Compound & Case & Method & Remark & Standard Gibbs energy change (ΔG°, 25 °C) [kJ/mol] \\
\hline
aqueous conversion of [Y(C5H7O2)(OH)(H2O)5]⁺ (square antiprismatic, singlet, ligand bound by 2 carbonyl O) to [Y(C5H7O2)(OH)(H2O)4]⁺ (pentagonal bipyramidal, singlet, ligand bound by 2 carbonyl O) & balanced by liquid water; ligand, in any protonation state: acetylacetonate & PBE0-D3(BJ)/SMD//B3LYP-D4 with no outer waters & not checked against measurements & -8.5 \\